Simulation summary

When ZnSnCTe (space group I2_12_12_1) is calculated with PBE, the atomic volume is 22.4 A^3/atom.
We ran r2SCAN on TaNbC2 (space group P4/mmm) and found that its electronic density of states near the Fermi level (within about 0.4 eV) is 0.326 states/eV per atom and its ΔE vs. R-3m order is 3.705 meV/atom.